At the DFT-r2SCAN level, Th2C2Te (#15) shows a formation energy of -0.9 eV/atom.
According to r2SCAN+rVV10, cubic RbSrCl3 has a formation energy of -2.6 eV/atom.
According to r2SCAN+rVV10, V2WO6 (#136) has a formation energy of -2.6 eV/atom.
According to DFT-r2SCAN, Co2RhS4 (#74) has a formation energy of -0.6 eV/atom.
According to DFT-r2SCAN, MgNi2P (#62) has a formation energy of -0.6 eV/atom.
At the DFT-PBEsol level, SnTe5 (P2/m) shows a formation energy of -0.1 eV/atom.
At the DFT-r2SCAN level, MnNi3 (I4/mmm) shows a formation energy of -0.2 eV/atom.
According to DFT-r2SCAN, Fe4GaAl3 (Pmmm) has a formation energy of -0.2 eV/atom.
According to r2SCAN+rVV10, Cd2Sn2Sb3P (#5) has a formation energy of -0.1 eV/atom.
At the revTPSS level, C49 TiSi2 (Cmcm) shows a formation energy of -0.7 eV/atom. As measured, TiSi2 (Fddd) has a formation enthalpy of -42.9 kcal/mol, or -0.62 eV/atom (298 K).
At the LAK level, CaBe2P2 (P-3m1) shows a formation energy of -0.8 eV/atom.
At the r2SCAN+U level, Ni2V8O15 (C2/c) shows a formation energy of -2.3 eV/atom.
At the DFT-r2SCAN level, Ca5Al2Si3O14 (#15) shows a formation energy of -3.3 eV/atom.
At the r2SCAN+rVV10 level, MnC4H2N8·6H2O (#2) shows a formation energy of -0.5 eV/atom.
According to DFT-r2SCAN, TiCrC2 (P63/mmc) has a formation energy of -0.4 eV/atom.
According to DFT-r2SCAN, CsMo3Se3 (#176) has a formation energy of -0.9 eV/atom.
At the DFT-r2SCAN level, Hg2ZnS3 (#36) shows a formation energy of -0.5 eV/atom.
At the optB86b-vdW level, BiSbTe2 (#156) shows a formation energy of -0.1 eV/atom.
At the DFT-r2SCAN level, CuZn2AlSe4 (Cm) shows a formation energy of -0.8 eV/atom.
According to DFT-r2SCAN, Ti10CoAs5 (#97) has a formation energy of -0.9 eV/atom.
According to DFT-r2SCAN, Na3Ca3AlAs4 (#186) has a formation energy of -1.0 eV/atom.
At the r2SCAN+rVV10 level, Ruddlesden-Popper Sr2ZrO4 shows a formation energy of -3.4 eV/atom.
At the DFT-r2SCAN level, Bi5Ir2O12 (C2/m) shows a formation energy of -1.1 eV/atom.
At the DFT-r2SCAN level, NiRhAl2 (#225) shows a formation energy of -0.9 eV/atom.